PBE gives the (110) facet of zinc telluride (F-43m, cubic) (film thickness 8.7 Å) an electron affinity of 3.49 eV. When ZnTe (F-43m) is measured, the electron affinity is 3.5 eV (300 K).
PBEsol gives the (100) facet of AgLi<sub>2</sub>F<sub>6</sub> (P4<sub>2</sub>/mnm, tetragonal) (film thickness 9.5 Å) an electron affinity of 8.53 eV.
PBE+D3 predicts that the (010) facet of GeSiO<sub>4</sub> (Pc, monoclinic) (film thickness 10.2 Å) has an electron affinity of 4.67 eV.
PBEsol gives the (110) surface of InGa2N3 (Cmc21) (9.9 Å film) an electron affinity of 4.47 eV.
r2SCAN predicts that a free-standing 2D crystal of TaSeSI<sub>2</sub> has an electron affinity of 3.59 eV.
LDA gives the (11-20) facet of TiSiC<sub>2</sub> (P3m1, trigonal) (film thickness 9.7 Å) an electron affinity of 3.65 eV.
PBE gives the (100) facet of AlGa<sub>2</sub>NP<sub>2</sub> (Imm2, orthorhombic) (film thickness 5.4 Å) an electron affinity of 4.78 eV.
HSE06@PBE predicts that a free-standing 2D crystal of antimony(III) sulfide (C2/m, monoclinic) (1-layer slab) has an electron affinity of 4.55 eV.
RPBE+D3 predicts that the (11-20) facet of Al<sub>2</sub>PSb (P3m1, trigonal) (film thickness 12.3 Å) has an electron affinity of 3.85 eV.
LDA predicts that the (110) facet of zinc-blende SiGe (3.9-Å-thick slab passivated with hydrogen) has an electron affinity of 3.03 eV.
r2SCAN predicts that a (010) film of LaYO3 (about 8 Å thick (on the ordered crystal's own axes)) has an electron affinity of 1.00 eV.
PBEsol predicts that the (100) surface of orthorhombic YMnO3 (Pnma) (5.6 Å film) has an electron affinity of 4.02 eV.
PBEsol+D3 predicts that a free-standing 2D crystal of gallium(II) selenide has an electron affinity of 3.90 eV.
LDA gives a free-standing 2D crystal of MoSeTe (P-3m1, trigonal) (1-layer slab) (remark: doubtful) an electron affinity of 4.20 eV.
PBEsol predicts that the (11-20) surface of AgCoO2 (R-3m) (8.5 Å film) has an electron affinity of 4.48 eV.
PBE+rVV10L gives the (11-20) facet of BeGeAs<sub>2</sub> (R3m, rhombohedral) (film thickness 3.8 Å) an electron affinity of 4.42 eV.
HSE06@PBE gives the (110) surface of ZrSiO4 (F-43m) (8.8 Å film) an electron affinity of 4.37 eV.
r²SCAN+D3(BJ) predicts that a sheet of CaBiS2F (P4/nmm) (2 layers) (remark: doubtful: the k-points may have missed a band edge, or a crossing of bands) has an electron affinity of 4.32 eV.
optB88-vdW gives a free-standing 2D crystal of Mo<sub>2</sub>S<sub>3</sub>Se (P2<sub>1</sub>/m, monoclinic) (2L) an electron affinity of 4.64 eV.
HSE06@PBE gives the (010) facet of Ge<sub>5</sub>STe<sub>4</sub> (Cm, monoclinic) (film thickness 6.1 Å) an electron affinity of 4.08 eV.
PBE gives the (100) facet of lanthanum aluminum oxide (I4/mcm, tetragonal) (film thickness 10.8 Å) an electron affinity of 2.36 eV.
r2SCAN gives a free-standing 2D crystal of MoWS<sub>3</sub>Te (remark: doubtful) an electron affinity of 4.38 eV.
PBE gives the (11-20) surface of In2BAs3 (P3m1) (8.1 Å film) an electron affinity of 4.13 eV.
PBEsol gives the (100) surface of K4IrO4 (I4/m) (11.7 Å film) an electron affinity of 1.40 eV.
LDA predicts that the (010) surface of CdHg2Zn2Te5 (Cm) (8.8 Å film) has an electron affinity of 4.08 eV.
HSE06@PBE predicts that the (10-10) facet of wurtzite cadmium telluride (P6<sub>3</sub>mc, hexagonal) (film thickness 4.0 Å) has an electron affinity of 3.45 eV. In experiments on CdTe (cubic, F-43m), the electron affinity is 4.28 eV.
HSE06@PBE gives a free-standing 2D crystal of GaTeCl an electron affinity of 3.94 eV.
HSE06 gives a free-standing 2D crystal of hafnium diselenide an electron affinity of 4.79 eV.
PBE predicts that a sheet of 3R-MoSSe (R3m) (1 layer) (remark: doubtful) has an electron affinity of 3.59 eV.
PBE gives the (11-20) facet of wurtzite beryllia (film thickness 10.8 Å) an electron affinity of 0.30 eV. Measurements on BeO (P63mc) find an electron affinity of 1.5 eV.
HSE06@PBE gives the (10-10) facet of In<sub>2</sub>AlGa<sub>3</sub>N<sub>6</sub> (P31m, trigonal) (film thickness 9.9 Å) an electron affinity of 3.88 eV.
PBE predicts that the (0001) facet of beta-silicon nitride (P6<sub>3</sub>/m, hexagonal) (film thickness 4.4 Å) has an electron affinity of 4.59 eV. When Si3N4 (amorphous) is measured, the electron affinity is 2.1 eV.